Computed values

According to DFT-r2SCAN, Ba$_3$Sr$_2$Sc$_4$NbO$_{13}$ (space group P2/m, no. 10) has a modulus of rigidity (G) of 69 GPa and an E-modulus of 174 GPa.
At the r²SCAN+rVV10 level, Na$_3$Pd$_4$Sc$_3$Te$_{14}$ (space group R3m, no. 160) shows a modulus of rigidity (G) of 20 GPa and an E-modulus of 53 GPa.
According to r²SCAN+U+rVV10, Sr$_5$CuO$_3$(O$_2$)$_3$ (space group P2/c, no. 13) has a modulus of rigidity (G) of 38 GPa and an E-modulus of 100 GPa.
At the DFT-r2SCAN level, BaRh$_4$Al$_4$ (space group P4/mmm, no. 123) shows a modulus of rigidity (G) of 61 GPa and an E-modulus of 148 GPa.
At the DFT-r2SCAN level, WRe$_2$C$_2$ (space group P6$_3$/mmc, no. 194) shows a modulus of rigidity (G) of 281 GPa and an E-modulus of 689 GPa.
According to DFT-r2SCAN, Ti$_2$Os$_3$As (space group P$\bar{3}$m1, no. 164) has a modulus of rigidity (G) of 122 GPa and an E-modulus of 314 GPa.
At the DFT-r2SCAN level, HfPd$_3$ (space group I4/mmm, no. 139) shows a modulus of rigidity (G) of 76 GPa and an E-modulus of 202 GPa.
At the DFT-r2SCAN level, Ti$_5$Ag$_4$ (space group P4/nmm, no. 129) shows a modulus of rigidity (G) of 46 GPa and an E-modulus of 121 GPa.
At the r²SCAN+rVV10 level, Ca3CdZnAs2S2 (space group P2/m) shows a modulus of rigidity (G) of 39 GPa and an E-modulus of 96 GPa.
According to DFT-r2SCAN, CaCu$_2$HfO$_4$ (space group Pnnm, no. 58) has a modulus of rigidity (G) of 41 GPa and an E-modulus of 112 GPa.
According to r²SCAN+rVV10, Na$_2$LiSb (space group P6$_3$/mmc, no. 194) has a modulus of rigidity (G) of 19 GPa and an E-modulus of 46 GPa.
According to r²SCAN+rVV10, CsGaSe$_2$-mC16 (space group C2/c, no. 15) has a modulus of rigidity (G) of 8 GPa and an E-modulus of 21 GPa.
According to DFT-r2SCAN, Ni$_{16}$CdGe$_{15}$ (space group Pm, no. 6) has a modulus of rigidity (G) of 60 GPa and an E-modulus of 159 GPa.
At the DFT-r2SCAN level, Sc$_2$ZrWRu$_4$ (space group R$\bar{3}$m, no. 166) shows a modulus of rigidity (G) of 99 GPa and an E-modulus of 255 GPa.
According to DFT-r2SCAN, SnGe$_3$O$_8$ (space group P$\bar{4}$2$_1$m, no. 113) has a modulus of rigidity (G) of 130 GPa and an E-modulus of 329 GPa.
According to r²SCAN+D4, GeSi$_4$H$_2$ (space group P$\bar{3}$m1, no. 164) has a modulus of rigidity (G) of 29 GPa and an E-modulus of 67 GPa.
According to DFT-r2SCAN, Na$_{26}$ScNb$_7$O$_{32}$ (space group P1, no. 1) has a modulus of rigidity (G) of 33 GPa and an E-modulus of 85 GPa.
At the r²SCAN+rVV10 level, Ag$_2$ZnBe$_3$Al$_2$Te$_8$ (space group P$\bar{4}$, no. 81) shows a modulus of rigidity (G) of 25 GPa and an E-modulus of 65 GPa.
At the DFT-r2SCAN level, x-dicalcium silicate shows a modulus of rigidity (G) of 26 GPa and an E-modulus of 70 GPa. Experimentally, Ca2SiO4 (phase not stated) has a Young's modulus of 140 GPa.
At the DFT-r2SCAN level, GeB$_3$O$_6$ (space group Pa$\bar{3}$, no. 205) shows a modulus of rigidity (G) of 10 GPa and an E-modulus of 22 GPa.
At the DFT-PBEsol level, Nb$_3$GaAl$_8$ (space group Immm, no. 71) shows a modulus of rigidity (G) of 109 GPa and an E-modulus of 258 GPa.
At the r²SCAN+rVV10 level, Ba4Sr3LaO8 (space group I4/mmm) shows a modulus of rigidity (G) of 46 GPa and an E-modulus of 118 GPa.
According to DFT-r2SCAN, CsCl-type ZrRu has a modulus of rigidity (G) of 89 GPa and an E-modulus of 231 GPa.
According to DFT-r2SCAN, Zr$_{12}$ZnAl$_3$ (space group Im$\bar{3}$m, no. 229) has a modulus of rigidity (G) of 56 GPa and an E-modulus of 142 GPa.
At the DFT-r2SCAN level, Ca$_4$AlTaO$_8$ (space group P2$_1$/c, no. 14) shows a modulus of rigidity (G) of 70 GPa and an E-modulus of 180 GPa.
At the DFT-r2SCAN level, Na$_2$PtCuAl$_4$Ge$_2$ (space group I4/mmm, no. 139) shows a modulus of rigidity (G) of 38 GPa and an E-modulus of 95 GPa.
According to DFT-r2SCAN, Mo13As2 (space group I4/mmm) has a modulus of rigidity (G) of 108 GPa and an E-modulus of 268 GPa.
At the DFT-r2SCAN level, Nb$_3$AsS$_3$ (space group P6$_3$/m, no. 176) shows a modulus of rigidity (G) of 56 GPa and an E-modulus of 139 GPa.
At the DFT-r2SCAN level, Na$_2$Mg$_5$Al$_{18}$O$_{32}$F$_2$ (space group R$\bar{3}$m, no. 166) shows a modulus of rigidity (G) of 59 GPa and an E-modulus of 154 GPa.
According to DFT-r2SCAN, Ti9C2O4 (space group P-3c1) has a modulus of rigidity (G) of 124 GPa and an E-modulus of 312 GPa.
At the DFT-r2SCAN level, Laves phase Mg$_2$Cu$_3$Si shows a modulus of rigidity (G) of 73 GPa and an E-modulus of 180 GPa.
At the DFT-r2SCAN level, Ba$_8$O(O$_2$)$_7$ (space group C2/m, no. 12) shows a modulus of rigidity (G) of 39 GPa and an E-modulus of 99 GPa.